Pd2Ca5 in No. 2, Ti replacing Ca (4-fold site), 1 in every 20 substituted by optB88-vdW → N(E) within ~0.4 eV of E_F 0.768 states/eV per atom
Al10Cu2MoW3 in No. 123, Pb replacing Al (next to 6 Al, 2 Cu, 1 Mo and 3 W), 1 in every 20 substituted by GGA-PBEsol → N(E) within ~0.4 eV of E_F 0.240 states/eV per atom
Pt2SSe3 in No. 156, neutral interstitial S, 24-atom supercell by r²SCAN+D3(BJ) (remark: doubtful: the average over energy may be far from the value at the Fermi level itself, and can even change the other way) → N(E) within ~0.4 eV of E_F 0.166 states/eV per atom
Al3Co3Ru3ZrHf2 in No. 44 by GGA-PBEsol → N(E) within ~0.4 eV of E_F 0.259 states/eV per atom, Voigt–Reuss–Hill shear modulus 104.1 GPa, VRH-averaged elastic modulus E 266.2 GPa, ω_max(Γ) of the simulation cell 328.8 cm⁻¹, mixing enthalpy with respect to F-43m HfRuCoAl and F-43m ZrRuCoAl 0.260 meV per atom, Poisson's ratio from the Hill-averaged bulk and shear moduli 0.279
MgSc2Hf in R-3m, neutral Mg vacancy, 36-atom cell by HSE → N(E) within ~0.4 eV of E_F 0.943 states/eV per atom
NbTa2Si3C6 in No. 156 by OFR2 → N(E) within ~0.4 eV of E_F 0.218 states/eV per atom
Rh4LaGe2 in No. 136, neutral vacancy on the La sublattice, 28-atom supercell by optB88-vdW → N(E) within ~0.4 eV of E_F 0.702 states/eV per atom
BiSn2Au3 in No. 11 by TM → N(E) within ~0.4 eV of E_F 0.435 states/eV per atom